formula & symmetry & system & method & work function Φ [eV] \\
\hline
L10 PdAu(110) surface & P4/mmm & film 6.0 angstroms in thickness & PBE & 5.34 \\